With HSE06, we obtain for a potassium-for-zinc substitution in zincite (zinc monoxide) (charge 0, spin 1/2, about Cs symmetry, nucleus: Zn with 4 O at 1.95 to 1.98 Å, 3.32 Å from the atom with the most spin) a quadrupole coupling eQVzz/h of ⁶⁷Zn of -3.59 MHz, a field-gradient asymmetry η of 0.43, a net spin on the atom (in its Voronoi cell) of -0.002 electrons, a net s spin on the atom (in its PAW sphere) of -0.001 electrons and a net p spin on the atom (in its PAW sphere) of -0.001 electrons. Calculations on Co incorporated on the Ga sublattice (CoGa) in IGZO (InGaZnO4) (#10) (Ga and Zn ordered in rows, charge -1, spin 3/2, about Cs symmetry, nucleus: Zn with 4 O at 1.94 to 2.01 Å, 3.31 Å from the atom with the most spin, mean of 2 alike) with DD-PBE0 on HSE06 geometries (remark: the sign means little, as η is near 1) yield a quadrupole coupling eQVzz/h of ⁶⁷Zn of -8.33 MHz. With r2SCAN on HSE06 geometries, we obtain for Zn on Hf's site in HfSiO4 (I41/amd) (charge -1, spin 1/2, about Cs symmetry, nucleus: Zn with 6 O at 2.06 to 2.26 Å, part of the defect, 2.7 Å from the atom with the most spin) (remark: this charge is never the stable one) a quadrupole coupling eQVzz/h of ⁶⁷Zn of 15.8 MHz and a net spin on the atom (in its Voronoi cell) of 0.004 electrons. With HSE06, we obtain for the Mg–Zn complex (MgAl–ZnAl) in alpha-alumina (charge -1, spin 1/2, about C1 symmetry, nucleus: Zn with 6 O at 1.92 to 2.13 Å, part of the defect, 2.08 Å from the atom with the most spin) (remark: HSE06, which gave the structure, may spread the hole too far) a quadrupole coupling eQVzz/h of ⁶⁷Zn of 26.7 MHz, a field-gradient asymmetry η of 0.14, a net spin on the atom (in its Voronoi cell) of 0.098 electrons, a net s spin on the atom (in its PAW sphere) of -0.013 electrons, a net p spin on the atom (in its PAW sphere) of -0.015 electrons and a net d spin on the atom (in its PAW sphere) of 0.126 electrons. With PBEsol on HSE06 geometries, we obtain for the Zn–F complex (Zn_{Ga}–F_{i}) in wurtzite gallium nitride (charge -1, spin 1/2, about Cs symmetry, nucleus: Zn with 3 N at 1.95 to 2.02 Å and 1 F at 1.96 Å, part of the defect, 2.91 Å from the atom with the most spin) a quadrupole coupling eQVzz/h of ⁶⁷Zn of 49.5 MHz and a net spin on the atom (in its Voronoi cell) of 0.005 electrons. Calculations on the Zn–vacancy complex (ZnAl–VN) in 2H-aluminum nitride (charge -1, spin 1/2, about Cs symmetry, nucleus: Zn with 3 N at 2.03 to 2.09 Å, part of the defect, 2.86 Å from the atom with the most spin) with DD-PBE0 on HSE06 geometries yield a quadrupole coupling eQVzz/h of ⁶⁷Zn of 12.1 MHz and a net spin on the atom (in its Voronoi cell) of 0.083 electrons. Calculations on the Sb–Zn complex (SbSn–ZnSn) in rutile tin dioxide (charge +1, spin 1, about C1 symmetry, nucleus: Zn with 5 O at 1.95 to 2.22 Å, part of the defect, 2.29 Å from the atom with the most spin) with r2SCAN on HSE06 geometries yield a quadrupole coupling eQVzz/h of ⁶⁷Zn of 14.5 MHz and a net spin on the atom (in its Voronoi cell) of 0.011 electrons. Calculations on Zn on Ga's site next to Zn on Ga's site in beta-Ga2O3 (C2/m) (charge -1, spin 1/2, on the Ga site with 4 O at a mean 1.84 Å and the Ga site with 4 O at a mean 1.84 Å, about Cs symmetry, nucleus: Zn with 4 O at 1.89 to 1.99 Å, part of the defect, 1.99 Å from the atom with the most spin, mean of 2 alike) with DD-PBE0 on HSE06 geometries yield a quadrupole coupling eQVzz/h of ⁶⁷Zn of 22.2 MHz and a net spin on the atom (in its Voronoi cell) of 0.005 electrons. Calculations on Zn incorporated on the Si sublattice (ZnSi) in 3C-silicon carbide (3C polytype, charge -1, spin 1/2, about C3v symmetry, nucleus: Zn with 4 C at 2.01 to 2.19 Å, part of the defect, 2.19 Å from the atom with the most spin) with HSE06 yield a quadrupole coupling eQVzz/h of ⁶⁷Zn of 49.5 MHz, a field-gradient asymmetry η of 0.00, a net spin on the atom (in its Voronoi cell) of 0.075 electrons, a net s spin on the atom (in its PAW sphere) of -0.007 electrons, a net p spin on the atom (in its PAW sphere) of 0.044 electrons and a net d spin on the atom (in its PAW sphere) of 0.031 electrons.